First-principles data

Task: estimate the rev-vdW-DF2 result for Au substituting for Mo (AuMo) in orthorhombic molybdenum(VI) oxide (doped with 25% gold).
Answer: total spin moment per cell 1.042 μB and maximum site-projected spin moment 0.559 μB

Q: What does GGA-PBEsol give for the (001) surface of MgFe4Sn6 (I-42m) (9.5 Å film) (remark: doubtful)?
A: The spin polarization around the Fermi energy is -45.43 %.

Q: What does r2SCAN+rVV10 give for Ga substituting for Ge (GaGe) in stannite copper cobalt germanium sulfide (1 out of 4) (remark: not the ground state; doubtful: the moment doesn't fit the electron count, so bands are partly filled on this k-mesh)?
A: The total spin moment per cell is 11.77 μB and the maximum site-projected spin moment is 2.315 μB.

Q: What does GGA-PBEsol give for a neutral Mg vacancy (VMg) (4-fold site) in Mg6YAg4 (No. 187) (33-atom cell, chemical potentials of the pure elements)?
A: The formation energy is 1.10 eV.

Q: What does PET-MAD-S 1.6 (machine-learned potential) give for Sc2Cu2Hf2AsS7 (No. 11) (pair arrangement: intermediate) (remark: doubtful: the cell, or its vacuum, may be too small for this result)?
A: The defect pairing energy (negative when pairing is favourable) is -0.043 eV.

Task: estimate the PET-OMat-S (machine-learned potential) result for Sc4Ta2B3C (No. 1).
Answer: mean atomic volume 16.0 A^3/atom

Task: estimate the GGA-PBEsol result for a neutral Ag vacancy (next to 5 Ag and 4 Ga) in SrAg3Ga2 (P-1) (24-atom cell).
Answer: avg. 1NN radial relaxation around the defect (+ outward, − inward) -0.186 angstrom and maximum atomic displacement in the host lattice 1.242 angstrom

Task: estimate the r²SCAN result for a neutral Zn vacancy in LaAgCuZn3 (P-6m2) (36-atom cell, from the pure elements).
Answer: formation energy 1.31 eV

Task: estimate the PET-MAD-S 1.6 (machine-learned potential) result for a Pt4CuGa(100) slab (No. 12) (film thickness 16.5 Å).
Answer: surface energy σ 1.66 J m-2

Q: What does HSE give for ordered LiBaP0.5Sb0.5 (No. 187)?
A: The calculated VBM–CBM gap is 1.33 eV.

Task: estimate the HSE result for TiAgF6 (P-1).
Answer: calculated energy of the lowest unoccupied state relative to the highest occupied state 2.537 eV and maximum site-projected spin moment 0.702 μB

Q: What does GGA-PBEsol give for a LuTlPo2(11-20) slab (No. 166) (film thickness 4.4 Å)?
A: The ionization potential is 5.16 eV.

Q: What does SevenNet-l3i5 (machine-learned potential) give for MgBe3Cd2Se6 (No. 1)?
A: The transverse acoustic velocity vT in polycrystalline form is 2.194 km/s and the θD^el is 258.6 K.

Task: estimate the PET-OMat-S (machine-learned potential) result for Ti3FeN (No. 63).
Answer: K0 183 GPa

Task: estimate the HSE result for a slab model of the (100) surface of InAl2P2As (film thickness ~8 Å, plane indexed on the ordered lattice).
Answer: calculated VBM–CBM gap 1.88 eV

Q: What does r²SCAN give for a (100) film of WB (about 10 Å thick)?
A: The average DOS within approximately ±0.2 eV of the Fermi level is 0.402 states/eV per atom.

Q: What does GGA-PBEsol give for a BaMoFeP2(100) slab (No. 119) (film thickness 7.7 Å)?
A: The surface energy σ is 1.49 J m-2.

Q: What does DFT-LDA give for Bi4Sb2Se4Te5 (No. 8)?
A: The enthalpy of formation is -0.21 eV/atom.

Task: estimate the WC result for neutral H at an interstitial site (H(i)) in zinc oxide (No. 156) (supercell of 30 atoms).
Answer: calculated largest Eg near the Fermi energy 0.628 eV and calculated energy of the lowest unoccupied state relative to the highest occupied state 0.000 eV
Experimentally, undoped ZnO (phase not stated) has a band gap of 3.2 eV (probably optical gap).

Task: estimate the r²SCAN result for an indium(III) sulfide(10-10) slab (No. 167) (film thickness 7.6 Å).
Answer: ionization potential 6.63 eV

Q: What does r²SCAN give for a HgIn2PbCl4(010) slab (No. 12) (film thickness 10.8 Å)?
A: The calculated Eg^dir is 1.783 eV.

Q: What does GGA-PBEsol give for a Pt3Pd2Ga(010) slab (No. 12) (film thickness 12.5 Å)?
A: The surface energy σ is 1.96 J m-2.

Task: estimate the r²SCAN result for a mercury sulfide(100) slab (No. 59) (film thickness 4.2 Å).
Answer: ionization potential 6.11 eV
Experimentally, HgS (phase not stated) has an ionisation energy of 5.9 eV (photoelectric threshold).

Task: estimate the MACE-MPA-0 (machine-learned potential) result for AgInSn (P2/m).
Answer: mean atomic volume 24.1 A^3/atom

Q: What does GGA-PBEsol give for an ordered Sn0.5Ge0.25Si0.25O2(010) slab (No. 44) (film thickness 9.7 Å)?
A: The EA is 6.27 eV.

Q: What does PET-OMat-S (machine-learned potential) give for Y8CoAg2 (No. 12)?
A: The enthalpy of formation is -0.14 eV/atom.

Q: What does r²SCAN give for a slab model of the (110) surface of RuCuZn2 (approx. thickness 8 Å, Ni instead of the outermost Cu)?
A: The average DOS within approximately ±0.2 eV of the Fermi level is 0.882 states/eV per atom.

Task: estimate the GGA-PBEsol result for a CaPt2Ga2(100) slab (No. 129) (film thickness 4.1 Å).
Answer: surface energy σ 1.11 J m-2

Task: estimate the B1WC result for Al substituting for Ga in MgGa2SnAs4 (I-42m) (1 in 8).
Answer: calculated largest Eg near the Fermi energy 1.181 eV and calculated energy of the lowest unoccupied state relative to the highest occupied state 1.181 eV

Q: What does HSE give for Fe substituting for Mo (FeMo) in molybdenum phosphide (No. 156) (1 out of 18)?
A: The average DOS within approximately ±0.4 eV of the Fermi level is 0.299 states/eV per atom, the spin polarization around the Fermi energy is -2.96 %, the total spin moment per cell is 2 μB and the maximum site-projected spin moment is 2.899 μB.

Task: estimate the HISS result for a Ga5Ge(010) slab (No. 65) (film thickness 11.9 Å) (remark: doubtful).
Answer: average DOS within approximately ±0.2 eV of the Fermi level 0.344 states/eV per atom

Task: estimate the r²SCAN result for a Cu8Sn(110) slab (No. 139) (film thickness 11.0 Å).
Answer: surface energy σ 1.83 J m-2